Simulation summary

Calculations on orthorhombic tungsten diphosphide with rSCAN yield an electronic density of states near the Fermi level (within about 0.4 eV) of 0.176 states/eV per atom.
With HSE06+D3(BJ), we obtain for bromine substituting for tellurium (next to 1 Mo and 2 Nb) in Mo₃NbSe₆Te₂ in P1 (sublattice concentration 1/4) (remark: doubtful: the average over energy may be far from the value at the Fermi level itself, and can even change the other way) an electronic density of states near the Fermi level (within about 0.4 eV) of 0.143 states/eV per atom.
Calculations on NbAu2 in P6/mmm with WC yield an electronic density of states near the Fermi level (within about 0.4 eV) of 0.368 states/eV per atom.
Calculations on a neutral tungsten vacancy (site 1 of 3) in W₃Si₅C₈ in Pm (64-atom supercell, referenced to the pure elements) with optPBE-vdW (remark: doubtful: it includes the strain energy of another functional's geometry) yield an E_f of 1.84 eV.
Calculations on La3Pt4ZnCd3 in Cm with PET-OMAD-S (machine-learned potential) yield a bulk modulus B0 of 90 GPa.
Calculations on the (11-20) surface of RhZn2Ga in P63/mmc (10.4 Å film) with HSE06 (remark: doubtful: it includes the strain energy of another functional's geometry) yield a surface energy σ of 1.21 J m-2.
With PBEsol, we obtain for the (010) surface plane of Sn₂STe in Pmc2₁ (film thickness 4.6 Å) (remark: doubtful: the cells may differ in a second way, such as a distortion that only some of them made, so their differences needn't come from the stated change) a surface energy σ of 0.20 J m-2.
Calculations on a neutral gold vacancy (site 2 of 2) in gold bismuth oxide (AuBiO₂) in C2/m (32-atom supercell, referenced to the pure elements) with r2SCAN yield an E_f of 0.91 eV.
With optB88-vdW, we obtain for a neutral interstitial carbon atom in hafnium titanium germanide (HfTi₂Ge₂) in P4/mbm (30-atom supercell, referenced to the pure elements) (remark: doubtful: it includes the strain energy of another functional's geometry) an E_f of -0.06 eV.
With PET-OMAD-S (machine-learned potential), we obtain for Hf₂CuGa₂ intermetallic in P4/mbm (remark: without LO-TO splitting) a highest optical phonon frequency at Γ of 253 1/cm.
With PBEsol, we obtain for Eu substituting for La in Ba2LaTaO6 in R-3 (1 in 4) a theoretical widest gap in the density of states around EF of 2.529 eV and a theoretical HOMO-LUMO energy gap ΔEHL of 0.000 eV.
With LDA, we obtain for a (0001)-oriented film of Mn₃Fe intermetallic (~12 Å thick ({0001} of the parent hexagonal lattice)) a theoretical band gap of 0.00 eV.